We ran HSE on K3H2Cl (P-3m1) and found that its calculated band gap is 4.76 eV.
When the (11-20) surface of TaNbC (P3m1) (4.7 Å film) is calculated with r²SCAN, the calculated band gap is 0.00 eV.
When Rh2Au3Zn4 (P-3m1) is calculated with GGA-PBEsol, the calculated band gap is 0.00 eV.
We ran HSE on the (11-20) face of SnGe₃Se₃Te (No. 160) (4.0 Å thin film) and found that its calculated band gap is 1.50 eV.